{"compound": "Mo2S3Se", "space_group": "P-3m1, #164", "system": "neutral S antisite on the Se site (S(Se)), 36-atom cell, from the pure elements", "method": "rev-vdW-DF2", "remark": "doubtful: it includes the strain energy of another functional's geometry", "ΔE_f [eV]": -0.8}
{"compound": "LiInTe2", "space_group": "P3m1, #156", "system": "neutral Te-site vacancy (V(Te)) (next to 1 In and 3 Li), 36-atom cell, from the pure elements", "method": "DFT (PBE)", "ΔE_f [eV]": 0.8}
{"compound": "2H-WSe2", "system": "neutral W-site vacancy (V(W)), 24-atom cell, W-rich", "method": "PBE+D3(BJ)", "ΔE_f [eV]": 4.8}
{"compound": "MoWS3Se", "space_group": "P3m1, #156", "system": "neutral W antisite on the Mo site (W(Mo)) (next to 6 S), 36-atom cell, from the pure elements", "method": "r2SCAN+rVV10", "remark": "doubtful: it includes the strain energy of another functional's geometry", "ΔE_f [eV]": 0.2}
{"compound": "Cd2SSe", "space_group": "P4/mmm", "system": "neutral S-on-Se antisite, 32-atom cell, from the pure elements", "method": "MACE-MPA-0 (machine-learned potential)", "ΔE_f [eV]": -0.1}
{"compound": "MgCd2ZnS4", "space_group": "P3m1, #156", "system": "neutral S-site vacancy (V(S)) (next to 1 Mg and 3 Zn), 32-atom cell, from the pure elements", "method": "r2SCAN+D3(BJ)", "ΔE_f [eV]": 4.5}
{"compound": "Cd2SeTe", "space_group": "R3m, #160", "system": "neutral Cd-site vacancy (V(Cd)) (next to 1 Se and 3 Te), 28-atom cell, from the pure elements", "method": "TPSS", "remark": "doubtful: it includes the strain energy of another functional's geometry", "ΔE_f [eV]": 2.2}
{"compound": "D0a Cu3Al", "system": "neutral Al-site vacancy (V(Al)), 32-atom cell, Al-rich", "method": "DFT-LDA", "remark": "doubtful: it includes the strain energy of another functional's geometry", "ΔE_f [eV]": 2.4}